Calculated properties

## monoclinic Pd3AuCu (C2/c), (001) surface, film thickness 4.5 Å
MS-PBEl results
D(E) averaged from about 0.2 eV below to about 0.2 eV above E_F: 1.464 states/eV per atom

## Ba2Pd6SiAs (R-3m), (11-20) surface, 10.0 Å film
DFT (r2SCAN) results
D(E) averaged from about 0.2 eV below to about 0.2 eV above E_F: 0.280 states/eV per atom

## tetragonal Rh3CoGa4 (P4/mmm), (110) surface, film thickness 6.3 Å
hybrid DFT (HSE06) results
D(E) averaged from about 0.2 eV below to about 0.2 eV above E_F: 0.278 states/eV per atom
DOS spin polarization near E_F: 3.76 %
largest on-site spin moment: 1.838 μ_B

## tetragonal Ti2TaSn (P4/mmm), (110) surface, film thickness 4.8 Å
WC results
D(E) averaged from about 0.2 eV below to about 0.2 eV above E_F: 1.639 states/eV per atom

## cubic Co3Al (Fm-3m), (110) surface, film thickness 4.0 Å
DFT (r2SCAN) results
D(E) averaged from about 0.2 eV below to about 0.2 eV above E_F: 0.797 states/eV per atom
DOS spin polarization near E_F: -53.83 %
largest on-site spin moment: 2.003 μ_B

## tetragonal Y3Fe2B2N3 (I4/mmm)
vdW-DF2 results
D(E) averaged from about 0.2 eV below to about 0.2 eV above E_F: 0.265 states/eV per atom
DOS spin polarization near E_F: -19.19 %
largest on-site spin moment: 1.305 μ_B

## tetragonal Ti5MoRu4 (P4/mmm), (101) surface, film thickness 12.0 Å
optPBE-vdW results
D(E) averaged from about 0.2 eV below to about 0.2 eV above E_F: 0.642 states/eV per atom

## tetragonal SrMgPdSi2 (I-4m2), (100) surface, film thickness 8.5 Å
DFT (LDA) results
remark: doubtful
D(E) averaged from about 0.2 eV below to about 0.2 eV above E_F: 0.410 states/eV per atom

## Au4InGa2 (R-3m), (10-11) surface, 10.9 Å film
HISS results
D(E) averaged from about 0.2 eV below to about 0.2 eV above E_F: 0.281 states/eV per atom

## Ru2CoNi (R-3m), (11-20) surface, 6.5 Å film
hybrid DFT (HSE06) results
D(E) averaged from about 0.2 eV below to about 0.2 eV above E_F: 0.443 states/eV per atom
DOS spin polarization near E_F: -14.86 %
largest on-site spin moment: 2.273 μ_B

## Y2PdAs2 (P63mc), (10-10) surface, 11.0 Å film
hybrid DFT (HSE06) results
D(E) averaged from about 0.2 eV below to about 0.2 eV above E_F: 0.203 states/eV per atom

## rhombohedral PtNi2Sn4 (R-3m), (10-11) surface, film thickness 10.7 Å
r2SCAN+rVV10 results
D(E) averaged from about 0.2 eV below to about 0.2 eV above E_F: 0.483 states/eV per atom

## tetragonal Co2CuAl4 (I4/mmm), (101) surface, film thickness 11.0 Å
DFT (r2SCAN) results
D(E) averaged from about 0.2 eV below to about 0.2 eV above E_F: 0.587 states/eV per atom
DOS spin polarization near E_F: -28.02 %
largest on-site spin moment: 1.804 μ_B

## tetragonal Mn2FeB2 (P4/mbm), (101) surface, film thickness 9.0 Å
DFT (r2SCAN) results
D(E) averaged from about 0.2 eV below to about 0.2 eV above E_F: 0.524 states/eV per atom
DOS spin polarization near E_F: 10.12 %
largest on-site spin moment: 3.579 μ_B

## rhombohedral Cu3Si2 (R-3m), (10-11) surface, film thickness 6.9 Å
DFT-PBEsol results
D(E) averaged from about 0.2 eV below to about 0.2 eV above E_F: 0.368 states/eV per atom

## hexagonal Sc4ZnC2Bi (P-6m2)
DFT (r2SCAN) results
D(E) averaged from about 0.2 eV below to about 0.2 eV above E_F: 0.556 states/eV per atom

## monoclinic Hf2TaS5Te (Cm)
MS-PBEl results
D(E) averaged from about 0.2 eV below to about 0.2 eV above E_F: 0.324 states/eV per atom

## FeCoSn4 (I422)
hybrid DFT (HSE06) results
D(E) averaged from about 0.2 eV below to about 0.2 eV above E_F: 0.294 states/eV per atom
DOS spin polarization near E_F: -1.95 %
largest on-site spin moment: 2.656 μ_B

## VPt7 (I4/mmm), (100) surface, 3.9 Å film
PBEsol+SOC results
D(E) averaged from about 0.2 eV below to about 0.2 eV above E_F: 1.219 states/eV per atom
largest on-site spin moment: 0.000 μ_B

## VRu3, slab cut parallel to the (111) plane, about 9 Å thick, with zinc in place of the outermost ruthenium
DFT (LDA) results
D(E) averaged from about 0.2 eV below to about 0.2 eV above E_F: 0.682 states/eV per atom

## hexagonal Mg2PdAl (P6_3/mmc), (0001) surface, film thickness 8.6 Å
vdW-DF-C09 results
D(E) averaged from about 0.2 eV below to about 0.2 eV above E_F: 0.299 states/eV per atom

## Sc3Ir2Ga4, (001) film, about 14 Å thick (on the ordered crystal's own axes), with Pb for the outermost Ga
hybrid DFT (HSE06) results
D(E) averaged from about 0.2 eV below to about 0.2 eV above E_F: 0.285 states/eV per atom

## tetragonal BaSr4Zn (P4/mmm), (101) surface, film thickness 11.6 Å
hybrid DFT (HSE06) results
D(E) averaged from about 0.2 eV below to about 0.2 eV above E_F: 1.143 states/eV per atom

## VO, slab cut parallel to the (11-20) plane, about 9 Å thick, with selenium in place of the outermost oxygen
DFT-PBEsol results
D(E) averaged from about 0.2 eV below to about 0.2 eV above E_F: 0.764 states/eV per atom
DOS spin polarization near E_F: 0.14 %
largest on-site spin moment: 0.216 μ_B